Calculated properties

| Compound | Symmetry | Case | Functional | Remark | Result |
|---|---|---|---|---|---|
| aluminum nitride (AlN) | - | magnesium-on-aluminum substitution neighboring a zinc-on-aluminum substitution, charge -1, spin 1/2, about Cs symmetry, nucleus: Mg with 4 N at 2.00 to 2.07 Å, part of the defect, 2.05 Å from the atom with the most spin | HSE06 | - | quadrupole coupling eQVzz/h of ²⁵Mg 7.57 MHz; field-gradient asymmetry η 0.80; net spin on the atom (in its Voronoi cell) 0.007 electrons; net s spin on the atom (in its PAW sphere) -0.002 electrons; net p spin on the atom (in its PAW sphere) 0.002 electrons; net d spin on the atom (in its PAW sphere) 0.003 electrons |
| Ta(CH3)3Cl2 + HCl → Ta(CH3)2Cl3 + CH4 (gas-phase protonolysis) | - | - | ωB97X-D3(BJ) | - | activation entropy at 298 K and 1 bar (from separated reactants, singlet path) -151.0 J/(mol K); zero-point contribution to the activation enthalpy (from separated reactants, singlet path) 4.2 kJ/mol |
| 4H-SiC (11-20), clean | - | C atom (bonded to 3 H and O) of intact adsorbed MeOH, 0.93 nm⁻² coverage | r2SCAN+rVV10 | at best metastable, as a reacted form is lower | bond length C-H 1.09 Å; bond length C-O 1.45 Å; height above the adsorbate-free surface's top heavy atom 2.4 Å |
| hydroxylated monoclinic ZrO2(001), with 7.5 bridging OH per nm² | - | reaction O-H* + SiH3(NiPr2) → O-SiH3* + HNiPr2 (first ligand exchange), 1.07 nm² supercell | r2SCAN+rVV10 | not checked against measurements | reaction energy (from the separated reactants to the separated products, at the best site found) -0.94 eV |
| In2O3 with an amorphous structure | - | In atom (bonded to 6 O; 3.66 Å from the defect) at interstitial H (charge -1; as H on metal; nearest metals In at 1.7 Å, In at 3.1 Å, In at 3.1 Å, In at 3.2 Å and In at 3.5 Å) | LAK on r2SCAN geometries | such values missed their lab check, which had only other elements; a learned potential made the glass; usually not the lowest form at this charge; includes a lasting rearrangement of the glass | quadrupole coupling C_Q of ¹¹⁵In 172 MHz |
| a-InGaZnO (In:Ga:Zn = 2:3:1) | - | Ga atom (bonded to 4 O; 3.62 Å from the defect) at an O vacancy (charge 0; the missing O was bonded to 2 In, 1 Ga and 1 Zn; nearest metals Zn at 1.6 Å, Ga at 1.7 Å, In at 2.4 Å, In at 2.6 Å and In at 3.5 Å) | r2SCAN | not checked against measurements; a learned potential made the glass; with the core hole its sign may differ | initial-state Ga 1s binding-energy shift (relative to its element's mean in the defect-free film) -0.32 eV; initial-state Ga 1s binding-energy shift (relative to the same atom without the defect) -0.05 eV |
| AlH3(N(CH3)3) on the I-covered Mo(110) surface (5.3 I nm⁻²) | - | surface cell area 1.12 nm² | optB88-vdW//rev-vdW-DF2 | the same calculation in rev-vdW-DF2 missed its lab check on clean surfaces; it may split as it lands | adsorption energy (negative if bound) -2.40 eV |
| Cl-for-Si substitution at the B20 CoSi(001)‖Ru(0001) coincidence interface | - | solute coverage 1 atom per 0.96 nm², 5:15 coincidence cell, 11.6° rotation, Ru strained 2.5% and -1.4% | r2SCAN | this method missed its lab check; an idealized interface, with no sites tried inside the Ru; r2SCAN probably overstates its magnetism; may not be fully relaxed; the host has moments that may be an artifact; the interface was relaxed in a higher electronic state; the conductor would break within itself first | Rice-Wang change in the work of separation per solute atom (negative if embrittling) (solute on the CoSi fracture surface) -3.62 eV; change in the work of separation per area (solute on the CoSi fracture surface) -0.60 J/m² |
| cubic Y2O3 | Ia-3 | germanium-on-yttrium substitution neighboring an interstitial hydrogen atom, charge +1, spin 1/2, on the Y site with 6 O at a mean 2.28 Å, about C1 symmetry, nucleus: O with 1 Ge at 1.81 Å and 3 Y at 2.33 to 2.53 Å, 1.81 Å from the atom with the most spin | HSE06 | this charge is never the stable one | isotropic ¹⁷O hyperfine coupling a -31.1 MHz; axial ¹⁷O hyperfine coupling b (A∥ = a + 2b) -11.1 MHz; quadrupole coupling eQVzz/h of ¹⁷O -5.78 MHz; field-gradient asymmetry η 0.16; net spin on the atom (in its Voronoi cell) 0.065 electrons; net s spin on the atom (in its PAW sphere) 0.004 electrons |
| single palladium adatom at the B-type step edge, with its triangular microfacet, on gold (111) | - | - | transition-state theory on RPBE with r2SCAN+rVV10's prefactor | the same calculation in r2SCAN+rVV10 missed its lab check on barriers; only a scale, as the barrier is under 3 kT | rate per path of hopping on the terrace (25 °C) 1.7e+11 s⁻¹; rate per path of hopping on the terrace (100 °C) 2.9e+11 s⁻¹; rate per path of hopping on the terrace (250 °C) 5.2e+11 s⁻¹; rate per path of hopping on the terrace (400 °C) 7.2e+11 s⁻¹ |
| interstitial H near the interface of Al2SiO5 on GaN(0001) | - | 2.4 Å into the GaN from interface 2, the N face, (000-1), of GaN against Al2SiO5, bonded to 1 Ga + 1 N at charge +1, bonded to 2 Ga at charge -1, Fermi level at the VBM of GaN, against H2 molecules | r2SCAN | one site in one model; not checked against measurements | formation energy (charge +1) -1.03 eV; formation energy (charge 0) 2.83 eV; formation energy (charge -1) 4.16 eV |
| amorphous indium zinc oxide with an atomic In:Zn ratio of 5:1 | - | O atom (neighbours In at 2.08 Å (which has 5 O), In at 2.12 Å (5 O), In at 2.15 Å (6 O); 3.88 Å from the defect) at an O vacancy (charge 0; the missing O was bonded to 3 In; nearest metals In at 1.6 Å, In at 1.7 Å, In at 2.0 Å and In at 3.8 Å) | r2SCAN | such values missed their lab check; a learned potential made the glass; the sign means little, as η is near 1 | quadrupole coupling C_Q of ¹⁷O -2.60 MHz; field-gradient asymmetry η 0.84 |
| dissociation of SiCl2N(CH3)2* into SiClN(CH3)2* and Cl* on the Si-terminated HfSi(210) surface (lattice parameters b < c < a) | - | - | optB88-vdW//rev-vdW-DF2 | not checked against measurements | reaction energy (each species adsorbed separately) -0.39 eV |
| amorphous In-Ga-Zn oxide (In:Ga:Zn = 2:1:2) | - | O atom (bonded to 2 Ga and 1 Zn; 2.69 Å from the defect) at an O vacancy holding two H (charge 0; as two H on metals; the missing O was bonded to 1 In, 1 Ga and 1 Zn; nearest metals Ga at 1.7 Å, Zn at 2.1 Å, In at 2.2 Å, Zn at 3.4 Å and Ga at 3.5 Å) | HSE06 on r2SCAN geometries | such values missed their lab check; a learned potential made the glass | quadrupole coupling C_Q of ¹⁷O 3.21 MHz |
| antipolar Pbca-Hf0.5Zr0.5O2 with 6.25% of the host cations replaced by cerium | - | lattice-matched to the polar phase's (001) plane under +3% biaxial strain, own minimum-energy orientation, cation disorder from a single Hf15Zr15Ce2O64 SQS | LDA | not checked against measurements | energy relative to the polar Pca21 film -24.3 meV per formula unit |
| gaseous sulfur tetrafluoride (SF4) | - | S atom (bonded to 4 F), isolated molecule | CCSD(T) with a fixed core hole on r2SCAN+rVV10 geometries | - | core-level S 2p3/2 binding-energy shift (relative to S bonded to 2 H in gaseous H2S) 7.31 eV |